0.5 ML O(3-fold hollow)/Mo(110)-(2×1), surface Mo atom (bonded to O and 10 Mo, and to O and C of the adsorbate; 1.1 Å below the adsorbate-free surface's top heavy atom) beside intact adsorbed butanal, adsorption density 0.89 nm⁻² | RPBE ΔSCF on r²SCAN+rVV10 geometries (remark: its lab check passed, but had no case like this) | binding energy of the Mo 3d5/2 photoemission line (zero at the Fermi level, calibrated using one measured line): 228.28 eV | ΔBE(Mo 3d5/2) vs. the substrate peak: 0.39 eV